According to r2SCAN, a C dangling bond (backed by three Si) with added H near the interface of nitrided SiO2 on 4H-SiC(11-20) (0.8 Å into the 4H-SiC from interface 1) (remark: one site in one model; a lower structure may be missing; the same calculation in HSE06 missed its lab check) has an E_bind of H (isolated-atom reference, positive = stable against loss of the atom), same charge 0 with and without the atom of 4.45 eV, an energy gained on binding a free H atom with the Fermi level at the top of the 4H-SiC valence band of 4.45 eV, an energy released on binding a free H atom with the Fermi level in the middle of the 4H-SiC band gap of 4.37 eV and an E_bind(H) (isolated-atom reference, exothermic positive, E_F = E_CBM of 4H-SiC) of 3.07 eV.

According to r2SCAN, P on Si's site with added H near the interface of SiO2 on Si(001) (model 3) (7.7 Å into the Si from interface 1) (remark: one site in one model; the passivant doesn't stay bonded at the defect; not checked against measurements) has an energy gained on binding a free hydrogen atom when the Fermi level lies at silicon mid-gap of 1.23 eV and a binding energy relative to an isolated H atom with the Fermi level at the Si conduction band minimum (positive = bound) of 1.61 eV.

At the HISS level, a V_N–H complex near the Si(001)/Si3N4 interface (3.7 Å into the amorphous Si3N4 from interface 1) (remark: one site in one model; the passivant doesn't stay bonded at the defect; its depth differs with its charge; not checked against measurements) shows an E_bind of H (isolated-atom reference, positive = stable against loss of the atom), same charge +1 with and without the atom of 2.13 eV and an energy gained on binding a free hydrogen atom when the Fermi level lies at the valence band maximum of silicon of 2.63 eV.

At the HISS level, O-site N with added H close to the a-HfO2/a-In2O3 interface (2.3 Å into the amorphous In2O3 from interface 1) (remark: one site in one model; includes a wider rearrangement of the stack; not checked against measurements) shows an E_bind of H (isolated-atom reference, positive = stable against loss of the atom), same charge +2 with and without the atom of 3.35 eV.

According to r2SCAN, N on O's site with added H near the interface of amorphous HfO2 on amorphous In3GaZn2O8 (2.6 Å into the amorphous In3GaZn2O8 from interface 1) (remark: one site in one model; includes a wider rearrangement of the stack; the passivant doesn't stay bonded at the defect; not checked against measurements) has an E_bind of H (isolated-atom reference, positive = stable against loss of the atom), same charge +1 with and without the atom of 3.68 eV.